Computed values

Calculations on O on N's site in α-Si3N4 (space group P31c) (on the 6c site with 3 Si neighbours at a mean 1.73 Å) with DD-RSH-CAM (remark: this charge state isn't settled) yield a d<sub>NN</sub>(O–Si) at q = -4 of 1.79 Å and an off-center displacement of O (charge state -4) of 1.62 Å.